DFT results

CsHgScS3 in Cmcm by r2SCAN, of the electrons alone, at long wavelengths → optical birefringence 0.525, refraction index 2.347
NaMoO3F in Pc, monoclinic by HSE06, of the electrons alone, at long wavelengths → optical birefringence 0.305, refraction index 1.736
LiBi2InTe4 in R-3m, rhombohedral by r2SCAN, of the electrons alone, at long wavelengths → optical birefringence 0.977, refraction index 5.177
ZrTeS2 in P2_1/m, monoclinic by r2SCAN, of the electrons alone → optical birefringence 2.113, refraction index 3.760
ZrTi2S6 in R-3, rhombohedral by r2SCAN, of the electrons alone, at long wavelengths → optical birefringence 1.238, refraction index 3.496
InSb(P2O7)2 in Pna2_1, orthorhombic by r2SCAN, of the electrons alone, at long wavelengths → optical birefringence 0.009, refraction index 1.667
KPF6 in R-3 by r2SCAN, of the electrons alone, at long wavelengths → optical birefringence 0.011, refraction index 1.384
olivine Mg2GeO4 by HSE06, of the electrons alone, at long wavelengths → optical birefringence 0.069, refraction index 1.707 [experiment: refractive index = 1.717 (olivine, at 589 nm, middle principal value)]
RbAuS in Cmcm by r2SCAN, of the electrons alone, at long wavelengths → optical birefringence 0.496
Ba2IrNbO6 in Fm-3m, cubic by r2SCAN, of the electrons alone → optical birefringence 0.000, refraction index 2.625
NH4Na2I3 in I-42m by r2SCAN, of the electrons alone, at long wavelengths → optical birefringence 0.018, refraction index 1.748
PbPt(CN)4 in P2/c by r2SCAN, of the electrons alone → optical birefringence 0.134, refraction index 1.991